Simulation summary

substitutional B on the Si site with added H near the Si4O5N2/Si(001) interface, 3.5 Å from interface 1 on the Si side
functional: HSE06
remark: one site in one model; not checked against measurements
binding energy E_b (> 0 if bound) with respect to the H interstitial 5.5 Å deep in Si, for E_F at the Si VBM: 1.07 eV
binding energy E_b vs. H_i located 5.5 Å into the Si (E_F at mid-gap of Si, positive = bound): 1.07 eV
energy cost of moving the bound H to an interstitial site 5.5 Å into the Si when the Fermi level lies at the Si conduction band minimum (CBM): 0.48 eV